Q: What does ωB97X-D3(BJ) give for gaseous CF3NO⁺ (doublet, cation of: trifluoronitrosomethane)?
A: The unpaired spin population on nitrogen from Hirshfeld analysis is 0.36 and the unpaired spin population on oxygen from Hirshfeld analysis is 0.34.